Computed values

crystal, case, functional, remark, chemical shift ΔE_b of the bromine 3d5/2 binding energy relative to bromine bonded to silicon in SiBr₄ vapour [eV]
monoclinic HfO₂(-111) hydroxylated to 2.3 bridged and 2.3 terminal OH groups/nm², "Br atom (bonded to Si, and to Hf of the surface; one of 2 alike) of intact adsorbed SiBr4, coverage 0.76 per nm²", PBEsol ΔSCF on r2SCAN+rVV10 geometries, "not checked against measurements; partly dissociated, with a bond stretched by over 18%; at best metastable, as a reacted form is lower", -2.40